First-principles data

Compound	Symmetry	Theory	Remark	E_mix (ref. PbSi2N4 and HfSi2N4, both Cc) [meV atom⁻¹]
HfPbSi4N8	P1	r2SCAN meta-GGA	doubtful: it includes the strain energy of another functional's geometry	23.89